r2SCAN predicts that polar orthorhombic Hf0.5Zr0.5O2 (space group Pca2_1) with 12.5% of the cations replaced by In and 12.5% by Ta (stress-free, one quasi-random Hf12Zr12In4Ta4O64 cell, uniform polarization reversal through the tetragonal structure) (remark: not checked against measurements) has a polarisation switching barrier of 55.8 meV per formula unit, an energy of the switched state referenced to the as-built state, dopants staying on the same sites of -0.8 meV per formula unit and a half the switched polarization along c of 50.2 μC/cm2.
harmonic transition-state theory on r2SCAN+rVV10//rev-vdW-DF2 predicts that the reaction RhCl(PF3)2* + H* → Rh(PF3)2* + HCl* on Rh(111) (remark: the same calculation in rev-vdW-DF2 missed its lab check on barriers; probably too high; only an estimate, as no saddle converged; the slab's lower magnetic state isn't used) has a lg(k_f/s⁻¹) at 200 °C, site-normalised, unit coverages of -3.7, a lg(k_f/s⁻¹) at 300 °C, site-normalised, unit coverages of -0.3, a lg(k_f/s⁻¹) at 400 °C, site-normalised, unit coverages of 2.2 and a log10 k_b (s⁻¹ per site, unit coverages) at 300 °C of 12.9.
r2SCAN + dilute-defect thermodynamics with r2SCAN vibrations predicts that V_Si in diplatinum silicide (Pt2Si) (I4/mmm) (remark: this method missed its lab check on diffusion in compounds) has a log10 of the equilibrium defect concentration per lattice site at 400 °C in the stoichiometric crystal of -9.3, a log10 of the equilibrium defect concentration per lattice site at 400 °C with 0.2 at.% excess Pt of -2.5 and a log10 of the equilibrium defect concentration per lattice site at 400 °C with 0.2 at.% excess Si of -21.3.
ωB97X-D3(BJ) gives gaseous La(tBu)Cl2⁻ (doublet, anion of: (tert-butyl)dichlorolanthanum) a zero-point vibrational energy of 3.277 eV.
PBEsol ΔSCF on HSE06 geometries gives an O atom (bonded to 2 Si at 1.60 to 1.61 Å with an angle of 129°; 5.3 Å into the amorphous SiO2 from the interface) in a stack of Si(001)–SiO2 interface (remark: atoms' shifts narrowly missed their lab check; one small model of the interface) an O 1s binding energy shift relative to the average inside the amorphous SiO2 of -0.11 eV, an initial-state contribution to the O 1s core-level shift relative to the mean line inside the amorphous SiO2 of -0.12 eV and an O 1s final-state shift vs. the mean BE inside the a-SiO2 layer of 0.01 eV.
HSE06 on r2SCAN+rVV10 geometries predicts that rock salt-type Ga0.75Sc0.25N:Gd (2.08% of cations) (stress-free, one quasi-random Ga35Sc12GdN48 cell) (remark: not checked against measurements; 4f levels left out) has a VBM position with the wurtzite VBM as zero, anion-aligned of 0.60 eV and a conduction-band offset relative to the wurtzite phase, aligned at the anions of -0.41 eV.
rev-vdW-DF2 gives CH3CH(CH3)OH adsorbed on ethylbenzene-precovered Ru(0001) (1.3 PhEt/nm²) (1.59 nm² cell, PhEt: ethylbenzene) a Bader charge on the adsorbate (net) of -0.03 e, an adsorbate-induced work function change of -0.29 eV and an ω_max of the adsorbate (harmonic) of 3356 cm⁻¹.
r2SCAN with semicore states predicts that an In atom (bonded to 6 O at 2.06 to 2.45 Å) in amorphous In2O3 (defect-free, quenched sample 2) (remark: such values missed their lab check, which had only other elements; a learned potential made the glass) has a C_Q(¹¹⁵In) of -276 MHz.
HSE06-D3(BJ)//r2SCAN+rVV10 gives a neutral S atom on Si's site in H/Si(001)-(2×1) (2.36 nm² cell) (remark: r2SCAN+rVV10 missed its lab check; includes a rearrangement of the surface) an E(top layer) − E(layer 9) of -0.81 eV and a segregation energy from the ninth to the third atomic layer (under a dimer row), negative if favourable of -0.55 eV.
r2SCAN+rVV10 predicts that the reaction HfI4 → HfI3* + I* at a full inhibitor layer of butylphosphonic acid (bound by BuPO3H2 → PC4H10O3* + ½ H2; 5.4 per nm²), less one molecule per cell, on W(110) (clean surface) (1.48 nm² cell) (remark: the inhibitors move aside, over an unknown barrier; the reference layer relaxed to a lower form) has a Bader net atomic charge of the reacting W at the saddle point of 0.10 e, a Bader net atomic charge of the reacting Hf at the saddle point of 2.04 e and a Bader net atomic charge of the reacting I at the saddle point of -0.47 e.
HSE06 on r2SCAN geometries gives an O atom (bonded to 1 Ga and 2 Zn; to 2 Ga and 1 Zn without the defect; 3.53 Å from the defect) at an O vacancy (charge 0; the missing O was bonded to 2 Ga and 1 Zn; nearest metals Ga at 1.4 Å, Ga at 1.4 Å, Zn at 2.1 Å, In at 3.1 Å and Zn at 3.2 Å) in amorphous phase of In-Ga-Zn-O with 1:1:2 cation stoichiometry (remark: such values missed their lab check; a learned potential made the glass) a ¹⁷O quadrupolar coupling constant C_Q of -4.42 MHz.
r2SCAN+rVV10 gives the band of the skeletal bend at C bonded to Mo and O (mixed with the skeletal bend at Mo bonded to five C and O; antisymmetric Mo-C stretch of C bonded to Mo and O; the 4th highest in wavenumber of 4 such; 5 modes per cell) at the reacting site after the step Mo(CO)6 → Mo(CO)5* + CO on (101)-oriented alpha-cristobalite SiO2 with 4.9 Q3 Si-OH surface sites per nm² (1.6 nm² cell) (remark: such values missed their lab check in r2SCAN+rVV10; the product may have lower forms; less sure, as it couples to atoms that were held) an intensity-weighted average harmonic wavenumber of 369 cm⁻¹ and a harmonic frequency with H replaced by D of 371 cm⁻¹.
r2SCAN+rVV10 gives a surface O atom (bonded to 3 Mo, and to S of the adsorbate; 0.2 Å above the adsorbate-free surface's top heavy atom) beside reacted SF6 (split into F3S (on O) and 3 × F (on Mo)) on O(2×1)/Mo(110) with threefold-hollow adsorption at θ_O = 0.5 (coverage 0.89 per nm²) (remark: other products may be lower) a d_min(O–Mo) of 2.09 Å, an O-Mo bond length (max) of 2.18 Å and an O–S bond length to the adsorbate of 1.90 Å.
HSE06 on r2SCAN+rVV10 geometries predicts that a T-phase (P42/nmc) HfO2 (110) film with 4 layers of metal ions and vacuum on both sides (indexed on a 3.6 × 3.6 × 5.2 Å cell, with 2 × (O replaced by 2 F) on each face per 26 Å² cell) (remark: not checked against measurements; the film left that phase as it relaxed, and what it became depends on the search; the bare film was held to its symmetry) has a substitution energy per O replaced with 2 F, relative to the clean slab, with HF as reactant and H2O as by-product (negative if exothermic) of -3.056 eV.
ωB97X-D3(BJ) predicts that the entrance-channel complex for Mo(CO)5(g) + C6H5OH(g) → MoH(OC6H5)(CO)5(g) (singlet; second reactant: a molecular model of a phenolic hydroxyl; surface modeled: an oxidised carbon mask, or a resist) has a H-O bond length (bond that breaks during the reaction) of 0.97 Å, a Mayer bond order of the H–O bond broken in the reaction of 0.95, a r(Mo–H) for the bond made in the reaction of 4.65 Å, a MBO(Mo–H) for the bond formed during the reaction of 0.00, a r(Mo–O) for the bond made in the reaction of 3.98 Å and a MBO(Mo–O) for the bond formed during the reaction of 0.00.
r2SCAN+rVV10//rev-vdW-DF2 gives a layer of NO adsorbed on the silicon-terminated (021) face of ZrSi2 (indexed with c < a < b) (0.92 nm² cell) (remark: not checked against measurements; the surface itself rearranges) a mean adsorption energy (per adsorbate, negative for favorable adsorption) at a surface density of 1.1 nm⁻² of -2.88 eV, a mean adsorption energy (per adsorbate, negative for favorable adsorption) at a surface density of 8.7 nm⁻² of -2.55 eV and a mean adsorption energy (per adsorbate, negative for favorable adsorption) at a surface density of 9.8 nm⁻² of -2.46 eV.
optB88-vdW//rev-vdW-DF2 gives the (110) surface plane of zirconium trialuminide (ZrAl3) (I4/mmm) (outer planes as cut: Al2Zr2/Al4/Al2Zr2/Al4 at depths of 0.0/1.4/2.8/4.3 Å, axes: 4.0 × 4.0 × 17.3 Å) (remark: not checked against measurements) a WF of 4.08 eV. As measured, ZrAl3 (phase not stated) has a work function of 3.31 eV (1400 K, approximate).
r2SCAN gives an isolated [2-1-10] wire in vacuum, 1.09 nm in diameter, of tungsten carbide (WC) (P-6m2) (26 atoms per repeat, as W13C13) (remark: magnetic here, unlike the bulk, perhaps spuriously; functionals differ widely on its moments; its moments gain little, and may vanish with more k-points; another spin state competes) a maximum atomic magnetic moment of 0.22 μB, a minimum atomic magnetic moment m_min (negative when opposite to the largest moment) of -0.06 μB and a net magnetic moment per 26-atom cell (sum of atomic moments) of 0.35 μB.
r2SCAN gives GaN (wurtzite), Er content 33.3% of cation sites (stress-free, one quasi-random Ga32Er16N48 cell) (remark: not checked against measurements) a kt² of 9.8 %.
r2SCAN+rVV10 gives one He atom in a-SiOC (9 at.% C, H-free, Si42C10O64 supercell) (at one cell's bottleneck, in a ring of 10 Si, 1 C and 9 O atoms, centred 2.34 Å from the nearest atom of the undisturbed glass, closest contact He to O 2.38 Å, at the transition state) (remark: the glass is a bond-switching model) a Bader effective charge of helium of -0.01 e, a largest single-atom displacement of the glass network of 0.05 Å and an energy cost of deforming the glass of 0.01 eV.
transition-state theory on r2SCAN+rVV10 predicts that the reaction O-H* + HfCl4 → O-HfCl3* + HCl at a full inhibitor layer of ethanol (bound by EtOH + OH* → C2H5O* + H2O; 5.4 per nm²) on a-Al2O3 (7.2 OH/nm²) (1.11 nm² cell, gas at 10 Pa) (remark: not checked against measurements; one patch of a glass that a learned potential made; the slab has a lower form; with estimated vibrations) has a log10 of the frequency factor for reaction of the adsorbed molecule in s⁻¹ at 250 °C of 13.1 and a log10 of the surface reaction rate constant relative to the adsorbed state, k in s⁻¹, T = 250 °C of 3.6.
RPBE//rev-vdW-DF2 gives CH3CHC(O)CHCHCHCH adsorbed on Ir(111) (remark: the same calculation in rev-vdW-DF2 missed its lab check) an E_form (ref. CH4(g), H2O(g), H2(g)) of 8.59 eV.
r2SCAN gives the B_C-H_i complex in carbon (C) (Fd-3m) (charge 0, C1 but nearly Cs symmetry, atom: the defect's H, with 1 C and 1 B as neighbours) a highest local vibrational mode (LVM) frequency with only this atom allowed to move of 2726 cm⁻¹, an Einstein wavenumber along the intermediate principal axis (all other atoms fixed) of 2046 cm⁻¹ and a ν̃_E (softest axis, all other atoms fixed) of 679 cm⁻¹.
transition-state theory on RPBE//r2SCAN+rVV10 gives the etch step (*Ge)2(*GeH)GeH + H2(g) → (*Ge)2GeH2 + *GeH2 (H2 breaking the Ge-Ge dimer bond) on Ge(100)-(2×1):H with one H per dimer atom (1.28 nm² cell) (remark: r2SCAN+rVV10 missed its lab check on barriers) a log10 of the reaction rate per free site in s⁻¹ from the gas phase at 1 Torr and 25 °C of -29.0, a log10 of the reaction rate per free site in s⁻¹ from the gas phase at 1 Torr and 250 °C of -14.1 and a log10 of the reaction rate per free site in s⁻¹ from the gas phase at 1 Torr and 600 °C of -6.1.